- one Si atom on free-standing graphene with a divacancy rebuilt as three pentagons and three heptagons, where it lands: r2SCAN+rVV10 harmonic wavenumber of the guest with the sheet held still (highest mode) 425 cm-1, harmonic wavenumber of the guest with the sheet held still (2nd highest mode) 179 cm-1, harmonic wavenumber of the guest with the sheet held still (3rd highest mode) 179 cm-1
- bare Ti(0001) surface, W atom (in Cl4W; bonded to 4 Cl, and to 5 Ti of the surface) of the adsorbed product of the step WCl5 → WCl4* + Cl*, coverage 0.84 per nm²: RPBE ΔSCF on r2SCAN+rVV10 geometries (remark: not checked against measurements; the product may have lower forms; less sure for a transition metal in a compound) core-level W 4f7/2 binding-energy shift (relative to W bonded to 6 F in gaseous WF6, after adding the adsorbate-free surface's work function) -9.62 eV
- dissociation of Ir(acac)3* into Ir(acac)2* and acac* on Ir(211) with 5.5 preadsorbed H atoms per nm², 1.82 nm² cell, acac: acetylacetonate: harmonic transition-state theory on r2SCAN+rVV10//rev-vdW-DF2 (remark: the same calculation in rev-vdW-DF2 missed its lab check on clean surfaces' barriers; any barrier to entering the layer is left out; DFT didn't follow the whole path; may be too fast, as any rise to the separated fragments isn't counted) log10 of the reaction probability per collision from the gas (300 °C, if the layer doesn't block it) 0.0
- Ga-Zn-O in the amorphous phase (Ga:Zn at. ratio 5:1), Ga atom (bonded to 4 O; 3.39 Å from the defect) at an O vacancy holding two H (charge 0; as two H on metals; the missing O was bonded to 3 Ga; nearest metals Ga at 1.7 Å, Ga at 1.9 Å, Ga at 2.3 Å, Ga at 3.3 Å and Ga at 3.4 Å): HSE06 on r2SCAN geometries (remark: such values missed their lab check; a learned potential made the glass; the sign means little, as η is near 1) quadrupole coupling C_Q of ⁷¹Ga -16.1 MHz
- the reaction AlCl3* → AlCl2* + Cl* on Al-terminated NiAl(100): harmonic transition-state theory on RPBE//rev-vdW-DF2 log10 of the forward rate constant in s⁻¹ (200 °C) 10.5, log10 of the forward rate constant in s⁻¹ (300 °C) 11.0, log10 of the forward rate constant in s⁻¹ (400 °C) 11.3, log10 of the backward rate constant in s⁻¹ (300 °C, per site at unit coverages) 10.1, log10 of the reaction probability per collision from the gas (300 °C) 0.0
- H-transfer step from adsorbed NH2NH to the Pt(111) surface, NH2NH* → NHNH* + H*: r2SCAN+rVV10//rev-vdW-DF2 (remark: the same calculation in rev-vdW-DF2 missed its lab check) activation barrier from the adsorbed reactant 1.01 eV
- Si on Hf's site near the interface of Hf0.5Zr0.5O2/SiO2 on Si(001), 0.7 Å into the amorphous Hf0.5Zr0.5O2 from interface 2, the first interface of SiO2 with Hf0.5Zr0.5O2, at a site bonded to 6 O: DFT-r2SCAN (remark: one site in one model; shallow levels aren't counted) stable charge across the gap of Si 0.00 e
- α-cristobalite SiO2(101) with 4.9 single silanols per nm², reaction O-Zr(NEtMe)3* → O-ZrH(NEtMe)2* + MeN=CHMe (β-hydride elimination; following O-H* + Zr(NEtMe)4 → O-Zr(NEtMe)3* + HNEtMe; the grafted Zr is bonded to one O and one OH of the surface), 1.63 nm² cell: transition-state theory on HSE06-D3(BJ)//r2SCAN+rVV10 (remark: not checked against measurements; the products lie above the transition state) log10 of the rate constant of crossing the barrier in s⁻¹ (100 °C) -8.3, log10 of the rate constant of crossing the barrier in s⁻¹ (200 °C) -3.9, log10 of the rate constant of crossing the barrier in s⁻¹ (300 °C) -1.0, log10 of the rate constant of crossing the barrier in s⁻¹ (400 °C) 1.0
- chlorine substituting for oxygen in amorphous InGaZnO4 generated with a cooling rate of 270 K/ps, at an O site originally bonded to Zn at 1.87 Å, Zn at 1.98 Å, In at 2.08 Å, In at 2.22 Å: HSE06 (relaxed in HSE06) (remark: a learned potential made the glass; not checked against measurements; one site in one model; includes a lasting rearrangement of the glass) Fermi level, counted upwards from the conduction band minimum, at which the ion takes two electrons and parts into a neutral O vacancy and a distant ion (charge +1) 0.50 eV
- the reaction (CH3)2NNH2* → N(CH3)2* + NH2* on Mo(110) precovered with 2.3 (Cp) per nm², 1.75 nm² cell: optB88-vdW//rev-vdW-DF2 (remark: the same calculation in rev-vdW-DF2 missed its lab check on clean surfaces' barriers; any barrier to entering the layer is left out) energy of the transition state relative to the gas-phase reactant -1.03 eV
- amorphous SiC:H with a hydrogen content of 42 at.% (simulation cell Si40C44H60), reaction Si-H + H2S → Si-SH + H2 of one molecule with one Si-H bond, at one 1.49 Å bond picked for a low transition state, with the attacked Si bonded to 1 H and 3 C, and the leaving H to 1 Si: r2SCAN+rVV10 (remark: this method missed its lab check on reaction energies; the glass is a bond-switching model) free energy of reaction (each gas at 1 bar, with the by-product removed to the gas, 25 °C) -0.31 eV, free energy of reaction (each gas at 1 bar, with the by-product removed to the gas, 400 °C) -0.18 eV, free energy of reaction (each gas at 1 bar, with the by-product removed to the gas, 900 °C) -0.05 eV
- NbSi2 (niobium disilicide) in P6222, gallium diffusing interstitially: optB86b-vdW on r2SCAN geometries (remark: not checked against measurements) migration barrier (along [001]) 0.61 eV, migration barrier (in all three dimensions) 0.64 eV, solution energy at the highest saddle (against bulk Ga) 4.08 eV
- cubic zinc monosulfide, magnesium incorporated on the zinc sublattice, with the pure elements as reservoirs: DFT-HSE06 (remark: not checked against measurements) formation energy with Fermi level in mid gap -1.05 eV, most stable charge with Fermi level in mid gap 0.00 e, formation energy with Fermi level at valence band top (charge 0) -1.05 eV
- N_O near the a-SiO2/a-InGaZnO4 interface, 1.3 Å into the amorphous InGaZnO4 from interface 1, at a site bonded to 1 Ga + 2 In, Fermi level at the VBM of amorphous InGaZnO4, against N2 molecules and O2 molecules: DFT-r2SCAN (remark: one site in one model; includes a wider rearrangement of the stack; an unsure charge correction; not checked against measurements) formation energy (charge +4) 0.72 eV
- AlN (aluminium nitride), pair made of boron incorporated on the aluminum sublattice and the nitrogen self-interstitial, charge +1, spin 1, about Cs symmetry, nucleus: N with 1 N at 1.27 Å, 1 B at 1.62 Å and 1 Al at 2.02 Å, part of the defect and with the most spin: DFT-HSE06 (remark: the ground state is unsure; the sign means little, as η is near 1) quadrupole coupling eQVzz/h of ¹⁴N 0.88 MHz, field-gradient asymmetry η 0.98
- Cu (copper) in Fm-3m, Zr-S complex formed by replacing two Cu atoms with one Zr and one S, 108-site supercell, 3.15 Å apart, on lattice sites 3.57 Å apart, sharing 4 host neighbours: DFT-r2SCAN (remark: this method missed its lab check on indium's pairs in Cu and Ag) binding energy (positive if they attract) -0.092 eV
- CuAl2 (copper dialuminide) in I4/mcm, Ti randomly substituted for Al, 6.2 per 100 lattice sites, or 9% of the Al sites: DFT-PBEsol density of states at the Fermi level 0.41 states/(eV atom)
- near-interfacial V_O defect with one S atom added, a-Al2O3 on a-In3GaZn2O8, 0.4 Å into the amorphous In3GaZn2O8 from interface 1: DFT-r2SCAN (remark: one site in one model; the glass itself may hold the carrier; the passivant doesn't stay bonded at the defect; includes a wider rearrangement of the stack; an unsure charge correction; its depth differs with its charge; the same calculation in HSE06 missed its lab check) transition level above valence band of amorphous In3GaZn2O8 (+6/0) 1.03 eV
- substitutional Sb on a threefold-coordinated C site with three Si neighbors near the 4H-SiC/SiO2 interface (polar faces), 1.0 Å into the 4H-SiC from interface 2, the C face, (000-1), of 4H-SiC against SiO2: DFT-HSE06 (remark: one site in one model; its depth differs with its charge; not checked against measurements) passivation reaction energy (negative if exothermic) exchanging atoms with rhombohedral Sb and graphite (Fermi level at mid-gap of 4H-SiC) 1.65 eV
- bare monoclinic HfO2(-111), one impact of a neutral 25 eV O atom, incident along the normal, aimed at a point 0.1 Å from the highest Hf atom, on a line that passes 1.69 Å from O at the top and 0.10 Å from Hf 0.9 Å below the top, slab at 0 K, at the moment of the greatest force on the projectile: r2SCAN+rVV10 on r2SCAN geometries (remark: not checked against measurements; one trajectory, not a mean) potential energy (relative to the slab at rest and the projectile far away) 22.38 eV
- molybdenite (moly disulfide) in P63/mmc, pair made of chlorine incorporated on the sulfur sublattice and titanium incorporated on the molybdenum sublattice, 2H polytype, at the measured lattice, charge -1, atom: Ti with 5 S at 2.39 to 2.40 Å and 1 Cl at 2.47 Å, part of the defect: r2SCAN ΔSCF (remark: such values missed their lab check, which had only other elements) core-level Ti 2p binding-energy shift (relative to Ti on Mo's site at charge -2) 0.63 eV, initial-state part of the Ti 2p shift (relative to Ti on Mo's site at charge -2) 0.67 eV, final-state (screening) part of the Ti 2p shift (relative to Ti on Mo's site at charge -2) -0.04 eV
- an extra In atom in amorphous Y2O3, Fermi level at mid-gap: HSE06 on r2SCAN geometries (remark: not checked against measurements; a learned potential made the glass) most stable charge state 3 e
- N on O's site near the interface of SiO2 on the polar faces of GaN, 1.3 Å into the amorphous SiO2 from interface 1, the Ga face, (0001), of GaN against SiO2, at a site bonded to 1 Ga + 1 Si: DFT-r2SCAN (remark: one site in one model; a metastable level in HSE06; includes a wider rearrangement of the stack; the same calculation in HSE06 missed its lab check) transition level above valence band of GaN (+2/+1) 0.12 eV
- single Al adatom at an Mn-substituted B-type step of Al(111), with every second edge atom replaced by Mn: transition-state theory on RPBE with PBEsol's prefactor (remark: the same calculation in r2SCAN+rVV10 missed its lab check on barriers; the added element's arrangement is assumed; only a scale, as the barrier is under 3 kT) rate per path of descending the step by a hop (25 °C) 1e+11 s⁻¹, rate per path of descending the step by a hop (100 °C) 1.6e+11 s⁻¹, rate per path of descending the step by a hop (250 °C) 2.6e+11 s⁻¹, rate per path of descending the step by a hop (400 °C) 3.5e+11 s⁻¹